Simulation summary

According to r2SCAN with spin-orbit coupling, In2 Sn1 Te1 (I-42d, tetragonal) has a r²SCAN bandgap Eg with SOC of 0.00 eV.